Simulation summary

Zn₁₃Cu₇RhNi₇Ge₄ (P4mm, tetragonal) / r2SCAN+rVV10 / magnetization M: 0.00 Bohr magnetons per atom
W₁₄Ta₁₂CsSb₄ (P4/mmm, tetragonal) / r2SCAN meta-GGA / compression modulus: 106 GPa
La₂CBr₂ (P3̄m1, trigonal) / r2SCAN+D4 / formation energy with respect to competing phases: 150 meV atom⁻¹
Ga₂Rh₄ScLi (R3̄m, rhombohedral), (011̄5) slab / r2SCAN meta-GGA / vacuum work function: 3.99 eV